DFT results

[r2SCAN+rVV10] slab model of the orthorhombic Pca21 HfO2 (001) surface (free-standing, 6 cation layers), polar axis [001], 1 × (O → NH) per side per 26 Å², surfaces named by the polarization before relaxation (remark: not checked against measurements; the film left that phase as it relaxed, and what it became depends on the search): average bond length of NH coordinated to 2 cations on the positively polarized surface = 2.11 Å, ⟨q_Bader⟩ for NH coordinated by 2 cations on the positive polar face = -1.17 e, mean M–(μ_2-O) bond distance on the face with positive bound charge = 2.01 Å, average Bader charge of O_2c on the P+ surface = -1.28 e, mean M–(μ_3-O) bond distance on the face with positive bound charge = 2.05 Å, average Bader charge of O_3c on the P+ surface = -1.28 e
[r2SCAN+rVV10] a free-standing (112) film of 8 cation layers cut from tetragonal (P42/nmc) Hf0.5Zr0.5O2, indexed on a 3.6 × 3.6 × 5.2 Å cell, Hf and Zr in alternate planes, with 1 × (O replaced by NH) on each face per 37 Å² cell (remark: not checked against measurements; it may have no barrier to the lower form; sensitive to the arrangement of H; only metastable): average bond length of 2-fold cation-coordinated NH at the termination with the higher vacuum level = 2.18 Å, average Bader charge q(NH) at sites with 2 nearest-neighbour cations on the face of higher vacuum level = -1.18 e, ⟨d_M–O⟩ for μ_3-O at the higher-E_vac surface = 2.15 Å, average Bader charge of O bonded to 3 cations at the surface with the higher vacuum level = -1.31 e